According to DFT (PBEsol), Ga4PAs2Sb (space group P3m1) (remark: without LO-TO splitting) has an ω<sub>max</sub>(Γ) of 346 cm-1.